Computed values

LDA run on (110)-oriented Li2CaI4 surface [C2/m], 13.0 Å thick finished: E_vac − E_CBM = 3.0 eV
optB88-vdW run on Hf3Ti2S5Se5 [Cm], sheet, 2 layers finished: E_vac − E_CBM = 5.7 eV
vdW-DF3-opt2 run on (001)-oriented InP surface [P4_2/mnm], 10.4 Å thick finished: E_vac − E_CBM = 4.7 eV [experimental value: InP (zinc blende, F-43m): electron affinity = 4.38 eV (300 K)]
r2SCAN+rVV10 run on AuInTe2 [Pccm], two-dimensional structure, 1 monolayer finished: E_vac − E_CBM = 3.8 eV